{"compound": "rhombohedral GaFe4Hf3", "space_group": "R-3m, no. 166", "method": "vdW-DF2", "density of electronic states g(E) within roughly 0.2 eV on either side of the Fermi level [states/eV per atom]": 0.935}
{"compound": "orthorhombic Hg3Pb2SeTe4", "space_group": "Immm, no. 71", "method": "EV93", "density of electronic states g(E) within roughly 0.2 eV on either side of the Fermi level [states/eV per atom]": 0.354}
{"compound": "orthorhombic Ir4Nb3HfCa2", "space_group": "C222, no. 21", "system": "at 6 GPa", "method": "HSEsol", "density of electronic states g(E) within roughly 0.2 eV on either side of the Fermi level [states/eV per atom]": 0.260}
{"compound": "tetragonal HgBaSb2", "space_group": "P4/nmm, no. 129", "method": "r²SCAN", "remark": "doubtful", "density of electronic states g(E) within roughly 0.2 eV on either side of the Fermi level [states/eV per atom]": 0.178}
{"compound": "cubic Mn (elemental manganese)", "space_group": "Fm-3m, no. 225", "system": "at 10 GPa", "method": "r²SCAN", "density of electronic states g(E) within roughly 0.2 eV on either side of the Fermi level [states/eV per atom]": 1.267, "average band velocity magnitude at EF [10⁵ m/s]": 4.438}
{"compound": "Sr2ZnBN3", "space_group": "P4/mmm", "method": "r²SCAN", "density of electronic states g(E) within roughly 0.2 eV on either side of the Fermi level [states/eV per atom]": 0.072}
{"compound": "InYSe2", "space_group": "C2/c", "method": "HSE06", "density of electronic states g(E) within roughly 0.2 eV on either side of the Fermi level [states/eV per atom]": 0.217}
{"compound": "L12 Pd3Fe", "system": "-2.4% uniaxial strain along [110]", "measured": "unstrained Pd3Fe (AuCu3 type, Pm-3m): ordered moment = 2.73 μB (for Fe, literature value, atomic order possibly incomplete)", "method": "HISS", "remark": "doubtful: the cells may be in different spin or electronic states, so their differences needn't come from the stated change", "density of electronic states g(E) within roughly 0.2 eV on either side of the Fermi level [states/eV per atom]": 0.410, "spin polarization P close to the Fermi level [%]": -52.48, "highest spin moment of any atom [μ_B]": 3.640, "E_strained − E_unstrained [meV atom⁻¹]": -58.55, "uniaxial stress (tension positive) [GPa]": -4.245}
{"compound": "MnCoAl2", "space_group": "P4/mmm", "system": "on the lattice of MnCoZn2", "method": "rVV10", "density of electronic states g(E) within roughly 0.2 eV on either side of the Fermi level [states/eV per atom]": 0.678, "average band velocity magnitude at EF [10⁵ m/s]": 4.285, "spin polarization P close to the Fermi level [%]": -46.14, "highest spin moment of any atom [μ_B]": 2.606, "magnetocrystalline anisotropy energy E_MCA (positive favors an easy axis) [meV atom⁻¹]": 0.044, "volumetric magnetocrystalline anisotropy Kmc (positive for easy axis, negative for easy plane) [MJ/m³]": 0.545}
{"compound": "tetragonal Tl2PBi", "space_group": "I-42d, no. 122", "system": "+4.5% shear strain between [001] and [110]", "method": "r²SCAN", "density of electronic states g(E) within roughly 0.2 eV on either side of the Fermi level [states/eV per atom]": 0.102, "E_strained − E_unstrained [meV atom⁻¹]": 4.729, "shear stress component [GPa]": 0.975}
{"compound": "tetragonal BiLuY", "space_group": "P4/nmm, no. 129", "system": "on the lattice of YLuSb", "method": "r²SCAN", "density of electronic states g(E) within roughly 0.2 eV on either side of the Fermi level [states/eV per atom]": 0.711}
{"compound": "Li3Cu7", "space_group": "C2/m", "system": "on the lattice of Au3Cu7", "method": "vdW-DF", "density of electronic states g(E) within roughly 0.2 eV on either side of the Fermi level [states/eV per atom]": 0.316}
{"compound": "hexagonal AlNiPdTi", "space_group": "P-6m2, no. 187", "system": "-1% biaxial strain in the (10-10) plane", "method": "r²SCAN", "remark": "doubtful: the differences between the cells may be largely numerical noise or rounding", "density of electronic states g(E) within roughly 0.2 eV on either side of the Fermi level [states/eV per atom]": 0.675}
{"compound": "trigonal Mo2SnS3Se3", "space_group": "P3m1, no. 156", "method": "HSE06+D3(BJ)", "density of electronic states g(E) within roughly 0.2 eV on either side of the Fermi level [states/eV per atom]": 0.084}
{"compound": "TaCr3Al2C2", "space_group": "P3m1", "method": "AM05", "density of electronic states g(E) within roughly 0.2 eV on either side of the Fermi level [states/eV per atom]": 0.736}
{"compound": "trigonal PtMoSe2Te2", "space_group": "P-3m1, no. 164", "system": "on the lattice of HfPtSe2Te2", "method": "rev-vdW-DF2", "remark": "doubtful: the average over energy may be far from the value at the Fermi level itself, and can even change the other way", "density of electronic states g(E) within roughly 0.2 eV on either side of the Fermi level [states/eV per atom]": 0.566}